DFT results

BeZnTe<sub>2</sub> (space group Pm), Pm ordering, 50% unlike pairs by HSEsol (remark: doubtful: it includes the strain energy of another functional's geometry) → ΔE vs. Pna21 order 12.27 meV per atom